{"compound": "Na4MgTeO6", "space_group": "C2", "method": "r2SCAN", "calculated E_gap [eV]": 3.50}